Calculated properties

| Crystal | Space group | Case | Functional | Result |
|---|---|---|---|---|
| Ir | Fm-3m | adsorbed atomic H on the (111) surface, unreconstructed, with the B step (close-packed, with a triangular microfacet), on the vicinal (332) surface with terraces 12.5 Å wide, one H per 8.1 Å of step, with H at the step, in an fcc hollow, bonded to 2 Ir of the terrace and 1 Ir of the step's foot | DFT (PBEsol) | height above the unrelaxed step edge -1.19 Å; offset from the unrelaxed step edge towards the lower terrace 2.47 Å; shortest H-Ir distance 1.88 Å |
| platinum | Fm-3m, no. 225 | Co impurity on the (111) surface, vicinal (332) face without reconstruction, 12.8 Å terraces separated by close-packed B ledges (triangular microfacets), one Co solute per 8.3 Å of ledge, incorporated in place of an edge Pt atom | DFT (PBEsol) | height above the unrelaxed step edge -0.24 Å; offset from the unrelaxed step edge towards the lower terrace -0.28 Å; shortest Co-Pt distance 2.45 Å |
| metallic rhodium | Fm-3m, no. 225 | Si impurity on the (111) surface, vicinal (332) face without reconstruction, 12.3 Å terraces separated by close-packed B ledges (triangular microfacets), one Si solute per 8.0 Å of ledge, incorporated in place of an edge Rh atom | DFT (PBEsol) | height above the unrelaxed step edge -0.25 Å; offset from the unrelaxed step edge towards the lower terrace -0.23 Å; shortest Si-Rh distance 2.40 Å |
| copper | Fm-3m, no. 225 | Sb impurity on the (111) surface, vicinal (332) face without reconstruction, 11.7 Å terraces separated by close-packed B ledges (triangular microfacets), one Sb solute per 7.6 Å of ledge, replacing an outermost-layer Cu atom at the foot of the ledge | DFT (PBEsol) | height above the unrelaxed step edge -1.74 Å; offset from the unrelaxed step edge towards the lower terrace 0.97 Å; shortest Sb-Cu distance 2.53 Å |